* ordered Hf0.5Zr0.5O2 [No. 7], F–F defect pair (FO–FO), polar orthorhombic phase, Hf and Zr in alternate (001) planes, charge -1, spin 1/2, on the O site with 1 Hf and 2 Zr at a mean 2.11 Å and the O site with 1 Hf and 2 Zr at a mean 2.11 Å, about C1 symmetry, nucleus: Zr with 6 O at 2.09 to 2.55 Å and 1 F at 2.14 Å, 3.31 Å from the atom with the most spin: HSE06 (remark: not checked against measurements; this charge is never the stable one) quadrupole coupling eQVzz/h of ⁹¹Zr 35.4 MHz, field-gradient asymmetry η 0.51
* the reaction Zr(CH3O)(MeCp)2* → Zr(CH3O)(MeCp)* + (MeCp)* on Si-terminated ZrSi2(021) (axes c < a < b): harmonic transition-state theory on RPBE//rev-vdW-DF2 (remark: a much lower path may exist) log10 of the forward rate constant in s⁻¹ (200 °C) -0.1, log10 of the forward rate constant in s⁻¹ (300 °C) 2.2, log10 of the forward rate constant in s⁻¹ (400 °C) 3.8, log10 of the backward rate constant in s⁻¹ (300 °C, per site at unit coverages) -2.6
* clean strained-Si (001) surface (2×1, +1.5% in-plane strain), neutral Te atom on Si's site, slab model with a 2.44 nm² lateral cell: r2SCAN+rVV10 (remark: includes a rearrangement of the surface) mean length of the Te atom's bonds to the host (in the top atomic layer) 2.67 Å, mean length of the Te atom's bonds to the host (in the fourth atomic layer (under a dimer row)) 2.82 Å
* w-aluminum nitride, Sb-on-N substitution (SbN), spin state with total moment 3 μB for defect charge +3 and 2 μB for defect charge +2: r2SCAN (remark: the spin is unsure; such energies were too low in their lab check) vertical emission energy if radiative (electron capture at charge +3) 3.86 eV, vertical photoionization energy (hole release from charge +3) 1.04 eV
* NO adsorbate on dimerized Si0.5Ge0.5(100), 2×1 reconstruction, every dimer atom carrying exactly one Cl, coverage 0.82 per nm², reacted: its N on 1 Ge and 1 Si, its O on 1 Si, inserted into a surface bond, and in the surface 2 Ge-Si bonds opened: HSE06-D3//r2SCAN+rVV10 (remark: not checked against measurements; one random arrangement of the alloy; other products may be lower) reactive adsorption energy from the gas (negative if exothermic) -0.80 eV
* gas-phase conversion of GaH2(CH3) to GaH3 via protonolysis by H2 with release of CH4: r2SCAN-D4//ωB97X-D3(BJ) (remark: the same calculation in ωB97M-V missed its lab check on activation energies) activation enthalpy at 298 K (from separated reactants, singlet path) 109.3 kJ/mol
* a-InGaO (In:Ga = 2:1), O atom (of a hydroxyl; neighbours Ga at 1.96 Å (which has 5 O), Ga at 2.28 Å (5 O), In at 2.28 Å (6 O); H at 0.990 Å; 0.99 Å from the defect) at interstitial H (charge +1; as a hydroxyl; nearest metals Ga at 2.4 Å, In at 2.6 Å, Ga at 2.7 Å, In at 2.7 Å and Ga at 2.8 Å), broadened by 1 eV, energy scale aligned to the experimental peak of ZnO: r2SCAN with half a core hole (remark: such values missed their lab check; a learned potential made the glass) onset of the O K-edge absorption (where the cross-section reaches 0.25 Mb) 534.33 eV, centroid of the O K-edge absorption (over 528 to 548 eV) 540.10 eV, peak energy of the O K-edge absorption (1st of 2 peaks) 535.7 eV, peak energy of the O K-edge absorption (2nd of 2 peaks) 539.5 eV
* gaseous WOCl4(py), name: tetrachlorooxo(pyridine)tungsten: ωB97X-D3(BJ) W-O distance 1.669 Å, W-Cl distance (center to ligand) 2.305 Å, W-N distance 2.447 Å, smallest Cl-W-Cl angle 88 degrees, largest Cl-W-Cl angle 164 degrees, Cl-W-N angle 82 degrees
* amorphous In-Ga-Zn oxide (In:Ga:Zn = 3:1:1), O atom (bonded to 4 In; 3.64 Å from the defect) at an O vacancy holding one H (charge +1; as H on metal; the missing O was bonded to 4 In; nearest metals In at 2.1 Å, In at 2.3 Å, In at 2.3 Å, In at 2.5 Å and In at 3.1 Å): HSE06 on r2SCAN geometries (remark: such values missed their lab check; a learned potential made the glass) quadrupole coupling C_Q of ¹⁷O -1.73 MHz
* polar orthorhombic hafnia [No. 29], O–Si defect pair (O_i–Si_Hf), charge -1, spin 1/2, about C1 symmetry, nucleus: Hf with 7 O at 2.03 to 2.21 Å, 3.42 Å from the atom with the most spin: DD-PBE0 on HSE06 geometries (remark: this charge is never the stable one; the electron may be partly the host's own) net spin on the atom (in its Voronoi cell) 0.004 electrons
* germanium (100) (clean p(2×2) asymmetric-dimer starting surface, HCl uptake 0.8 nm⁻²), recoil ejection of GeCl from the surface, center-of-mass impulse on GeCl along the outward normal, with its Ge atom 2.04 Å below the highest atom and 3 Ge-Ge bonds to the substrate, cell area 1.28 nm², T = 0 K: RPBE on r2SCAN geometries (remark: the same calculation in r2SCAN missed its lab check on differences between elements' cohesive energies) frozen-atom removal energy (to take neutral GeCl far away with every atom frozen) 3.84 eV
* amorphous Ga-Zn oxide (Ga:Zn = 1:2), O atom (neighbours Ga at 1.84 Å (which has 4 O), Zn at 2.05 Å (4 O), Zn at 2.05 Å (4 O), Zn at 2.09 Å (4 O)), defect-free, quenched sample 5, 1 eV broadening, energy scale calibrated to ZnO's measured peak: r2SCAN with half a core hole (remark: such values missed their lab check; a learned potential made the glass) onset of the O K-edge absorption (where the cross-section reaches 0.25 Mb) 532.47 eV, centroid of the O K-edge absorption (over 528 to 548 eV) 538.80 eV, peak energy of the O K-edge absorption (the only peak) 536.3 eV
* GaAs(100)-(2×2), ending in As dimers with one H each, C atom (in C5H16NSi, which has no bond to the surface; bonded to 3 H and Si; C-Si 1.85 Å; one of 2 alike) of reacted SiMe3(NMe2) (turned into C5H16NSi (with H from the slab, with no bond to the surface)), 0.78 nm⁻² coverage: PBEsol ΔSCF on r2SCAN+rVV10 geometries (remark: not checked against measurements; other products may be lower) core-level C 1s binding-energy shift (relative to C bonded to 3 H and Si in gaseous SiMe3(NMe2)) -0.02 eV
* Si3N4, recoiling N atom, β-Si3N4 structure, on a threefold axis, bonded to 3 Si, 182-atom cell at 0 K, kicked along [-0.96 1 -0.04 0.97], 15° from pointing at a bonded neighbour, on a line that passes 0.5 Å from the Si atom 1.7 Å ahead: r2SCAN molecular dynamics (remark: not checked against measurements) energy stored in the relaxed damage (after a recoil of 42.8 eV) 9.07 eV
* adsorbed H atom on Si-terminated tetragonal WSi2(112) in the presence of preadsorbed F (4.8 atoms nm⁻²), slab area 1.24 × 10⁻¹⁴ cm² per cell: rev-vdW-DF2 net Bader charge on the adsorbate -0.28 e, work function change on adsorption -0.04 eV, highest harmonic wavenumber of the adsorbate 1840 cm-1
* O vacancy with added Cl near the amorphous Al2O3/amorphous SiO2 interface, in the amorphous Al2O3, 1.2 Å away from interface 1: HSE06 (remark: one site in one model; the glass itself may hold the carrier; includes a wider rearrangement of the stack; this method missed its lab check) transition level above valence band of amorphous Al2O3 (+1/-1) 4.51 eV
* gaseous MoCl2(NCMe), name: (acetonitrile)dichloromolybdenum: binary-encounter-Bethe (BEB) theory on G0W0 levels//ωB97X-D3(BJ) (remark: not checked against measurements) electron-impact ionization rate coefficient (Maxwellian electrons, kT = 2 eV) 5.4e-16 m³/s, electron-impact ionization rate coefficient (Maxwellian electrons, kT = 3 eV) 4.2e-15 m³/s, electron-impact ionization rate coefficient (Maxwellian electrons, kT = 5 eV) 2.7e-14 m³/s, electron-impact ionization rate coefficient (Maxwellian electrons, kT = 10 eV) 1.4e-13 m³/s
* Ir(111)-(2×2) with 0.25 ML of O in fcc sites, Ga atom (bonded to 3 Cl, and to O of the surface) of intact adsorbed GaCl3, 0.98 nm⁻² coverage: r2SCAN ΔSCF on r2SCAN+rVV10 geometries (remark: its lab check passed, but had no case like this; its calibration, in a metal, may not carry over; at best metastable, as a reacted form is lower) core-level Ga 2p3/2 binding energy (from the Fermi level, calibrated to one measured line) 1117.65 eV
* silicon ingress at the stepped (321) face of molybdenum, 1.8 Si per nm², inward diffusion, most stable site on the surface to most stable site at 2.15–4.3 Å depth: rev-vdW-DF2 + harmonic transition-state theory (remark: not checked against measurements; a whole plane shifted sideways, so it may depend on the slab's size; a lower route may have been missed; the saddle leads to a state with a displaced host atom) log10 of the rate constant in s⁻¹ (200 °C) -60.8, log10 of the rate constant in s⁻¹ (300 °C) -48.1, log10 of the rate constant in s⁻¹ (400 °C) -39.1
* Zn2SnO4 (P4122) doped with 1.5×10^21 cm^-3 Al on Zn sites (6.25% substitution), dopants: neutral and periodic, site neighbors: 6 O, lattice: undoped r2SCAN, site symmetry: 2, SOC: off: r2SCAN (remark: the same calculation in HSE06 missed its lab check) Fermi level above the valence band edge 3.364 eV, rise of the absorption edge 1.352 eV, optical effective mass of the electrons 0.481 m_e, unscreened plasma energy 2.10 eV
* gas-phase dissociative ionization e⁻ + ScCl3(NHMe2) → ScCl2(NHMe2)⁺ + Cl + 2 e⁻: CCSD(T)//ωB97X-D3(BJ) (remark: not checked against measurements) thermochemical threshold energy at 0 K 11.42 eV
* ferroelectric Pca2_1 Hf0.5Zr0.5O2(001) film sandwiched between N-terminated TiN(111) electrodes under short-circuit conditions, 8-cation-plane film, ordered alloy, TiN (rock salt) strained in-plane to the film, abrupt interfaces, single domain, P referenced to cubic fluorite, top interface short of 1/2 O per outermost cation, P pointing toward the top interface: r2SCAN+rVV10 (remark: not checked against measurements; an electrode reconstructed; an electrode reconstructed in the reference capacitor) shift of the top interface's electron barrier from the stoichiometric interface's -1.59 eV
* diamond cubic silicon [No. 227], C–Bi defect pair (CSi–BiSi), spin state with total moment 1 μB for defect charge 0 and 0 μB for defect charge -1: HSE06 mass-weighted displacement ΔQ between the charge states (0/-1) 1.34 amu^½ Å, largest displacement of an atom between the charge states (0/-1) 0.24 Å
* GaN(0001), with OH on three in four of the top Ga atoms and H2O on the rest, Zn atom (in C2H5Zn; bonded to C, and to 3 O of the surface) of the adsorbed product of the step O-H* + ZnEt2 → O-ZnEt* + C2H6, coverage 0.95 per nm²: r2SCAN ΔSCF on r2SCAN+rVV10 geometries (remark: not checked against measurements; the slab has an unscreened polarization field; the surface is metastable, as it has a lower form; the product may have lower forms) core-level Zn 2p3/2 binding-energy shift (relative to Zn bonded to 2 C in gaseous ZnEt2) -2.47 eV, initial-state part of the Zn 2p3/2 shift (relative to Zn bonded to 2 C in gaseous ZnEt2) -1.63 eV, final-state (screening) part of the Zn 2p3/2 shift (relative to Zn bonded to 2 C in gaseous ZnEt2) -0.84 eV